## InGaAl6As8 in Cm
HSE06 hybrid DFT results
calculated bandgap: 1.92 eV

## C10H24N2NiO6 in C2, at p = 1 GPa
rVV10 results
net magnetization: 0.05 Bohr magnetons per atom

## MgCd3Se3Te in Pmm2, biaxial ε_∥ = -0.5%, (001) plane
DFT (PBEsol) results
density of electronic states g(E) within roughly 0.2 eV on either side of the Fermi level: 0.202 states/eV per atom
E(ε) − E(0): 0.491 meV atom⁻¹
mean in-plane stress (negative in compression): -0.570 GPa

## Ti3VAl2N2 in P-3m1, P-3m1 order with 17% unlike pairs
DFT (PBEsol) results
formation energy: -1.17 eV/atom

## MgGaF5 in P-1
DFT (PBEsol) results
mass per unit volume: 3.587 g/cm³

## Ta2RuGe2 in P4/mbm, on the lattice of Hf2RuGe2
HSE06 hybrid DFT results
density of electronic states g(E) within roughly 0.2 eV on either side of the Fermi level: 0.225 states/eV per atom

## C2H6Hg in P21/c, at 0.5 GPa
rVV10 results
electron effective mass: 0.87 mₑ

## Pt3S3Se2Te in P3m1
DFT-LDA results
remark: doubtful: it includes the strain energy of another functional's geometry
formation energy: -0.02 eV/atom

## Ca2Cu3As in R-3m
PET-OMat-S (machine-learned potential) results
bulk modulus K: 60 GPa

## SrTiV2O8 in P-3m1, +2.4% biaxial strain in the (11-20) plane
DFT (PBEsol) results
volume: 14.9 Å^3/atom

## MnFe8Pt2Pd in Amm2
r2SCAN meta-GGA results
remark: not the ground state
largest Fe–ligand distance in the first coordination shell: 2.725 Å

## WC in P6_3/mmc
MS1 results
density of electronic states g(E) within roughly 0.2 eV on either side of the Fermi level: 0.267 states/eV per atom
total energy with respect to the WC structure type: 215.2 meV atom⁻¹